DFT results

RbO₄I (F4̄3m), at a pressure of 6 GPa; PBE0; computed VBM–CBM gap: 4.19 eV
SiGe (Pm), +1% biaxial strain in the (001) plane; rev-vdW-DF2; computed minimum direct band gap: 0.255 eV
TiPt₄Te₆Se₄ (P3m1), +1.2% equibiaxial strain in (0001); rev-vdW-DF2 (remark: doubtful); electronic density of states near the Fermi level (within about 0.4 eV): 0.391 states/eV per atom
ordered Sb₂Se₀.₅Te₂.₅ (Cm), at a pressure of 4 GPa; r²SCAN+D3(BJ); unit-cell parameter a: 14.84 Å; lattice parameter b: 4.131 Å; lattice constant c: 9.327 Å; mass per unit volume: 7.015 g/cm³; mean nearest-neighbour distance: 2.810 Å